DFT results

GGA-PBEsol gives a P dopant on a S site in thiospinel NiCo2S4 (6.25% P) a density of states N(E) averaged over approximately EF ± 0.4 eV of 0.538 states/eV per atom.
revPBE gives tetragonal Rb2BrI in P4/mmm a cell volume per atom of 45.0 Å3/atom.
r²SCAN predicts that a Zr dopant on a Ti site in orthorhombic TiNbB2 in Amm2 (1 in 7) has an a of 3.110 Å, a unit-cell edge length b of 3.309 Å, a lattice parameter c of 8.714 Å, a mean distance between the dopant and its 7 nearest neighbours of 2.475 Å and a ΔV/V (per-atom volumes) of 1.932 %.
PBE+D3(BJ) gives a two-dimensional crystal of monoclinic YCl3 in C2/m (1 layer) an energy of cleavage of 0.15 J/m².
SevenNet-0+D3(BJ) (machine-learned potential) predicts that the (001) surface of NaCO2 in P21/c (15.6 Å film) has a surface energy σ of 1.51 J/m².
GGA-PBE gives the (110) surface plane of cubic AuPdZn2 in Fm-3m (4.4 Å film) an electron work function of 4.57 eV.
PET-OMAD-S (machine-learned potential) gives triclinic In5GaAs2P4 in P1 a ΔHf of -0.22 eV per atom.
GGA-PBEsol predicts that orthorhombic InGaS2 in Pmn21 has an a of 3.797 Å, a unit-cell edge length b of 10.20 Å, a lattice parameter c of 4.358 Å, a theoretical density of 4.891 g/cm3, an average nearest-neighbor distance ⟨dNN⟩ of 2.432 Å and a minimum interatomic distance of 2.338 Å.
GGA-PBE gives orthorhombic HfZrWN3 in Imm2 an a of 3.162 Å, a unit-cell edge length b of 4.470 Å, a lattice parameter c of 9.646 Å, a theoretical density of 12.07 g/cm3, an average nearest-neighbor distance ⟨dNN⟩ of 2.199 Å and a minimum interatomic distance of 2.166 Å.
PBE0@PBE gives a S dopant on a Br site (site 2 of 4) in monoclinic HfZrBr8 in P2 (1 in 32) (remark: doubtful) a computed largest gap near EF of 2.313 eV.
GGA-PBE predicts that the (11-20) surface plane of rhombohedral Al5P3As2 in R3m (3.9 Å film) has an IP of 6.08 eV.
revPBE+D3(BJ) predicts that monoclinic Ga4AlP3Sb2 in Cm (remark: doubtful: it includes the strain energy of another functional's geometry) has a ΔHf of -0.22 eV per atom.
PW91 gives the (110) surface plane of B1 ZnO (9.2 Å film) (remark: doubtful: it includes the strain energy of another functional's geometry) a surface energy σ of 1.38 J/m².
GGA-PBEsol gives a C dopant on a N site in cubic GaAl3N4 in P-43m (1 in 16) a cell spin magnetic moment of 1 μ_B and a largest on-site spin moment of 0.293 μ_B.
PBE+D3(BJ) gives the (010) surface plane of orthorhombic Ga2AlSbAs2 in Imm2 (8.3 Å film) a CBM depth below vacuum of 4.01 eV.
PET-OMat-S (machine-learned potential) gives a Zn dopant on a Li site (site 1 of 2) in rhombohedral Li2TaNbO6 in R3 (1 in 8) a substitution energy E_sub of 2.04 eV.
PBE+D3(BJ) predicts that a two-dimensional crystal of rhombohedral BiSbSeTe2 in R3m (1 layer) (remark: doubtful) has an IP of 5.14 eV.
r²SCAN predicts that the (11-20) surface of HgZnSeTe in R3m (4.3 Å film) has a CBM depth below vacuum of 3.73 eV.
GGA-PBEsol predicts that orthorhombic HfZrSi2O8 in Imm2 has a theoretical density of 6.151 g/cm3, an average nearest-neighbor distance ⟨dNN⟩ of 1.807 Å, an a of 6.373 Å, a unit-cell edge length b of 6.406 Å, a lattice parameter c of 6.003 Å and an average distance between Si and its 6 nearest neighbours of 1.844 Å.
r²SCAN gives the (110) surface plane of body-centered cubic V (8.4 Å film) a density of states N(E) averaged over approximately EF ± 0.2 eV of 1.487 states/eV per atom.
GGA-PBEsol gives a Se dopant on a Sb site (site 1 of 6) in monoclinic InGaSb2 in C2 (8.33% Se) a computed energy gap between occupied and unoccupied states of 0.000 eV.
PBE0@PBE gives a sheet of Hf2ZrSe6 in P-31m (1 layer) a computed min. direct gap of 2.999 eV.
HSE06@PBE gives the (11-20) surface of wurtzite GaAs in P63mc (12.2 Å film) a computed band gap of 1.55 eV. Measurements on bulk GaAs (F-43m) find a band gap of 1.42 eV (300 K).
GGA-PBE predicts that a Sb dopant on a Se site in trigonal W3MoS7Se in P3m1 (1 in 4) (remark: doubtful: the moment doesn't fit the electron count, so bands are partly filled on this k-mesh) has a computed largest gap near EF of 0.618 eV and a computed energy gap between occupied and unoccupied states of 0.000 eV.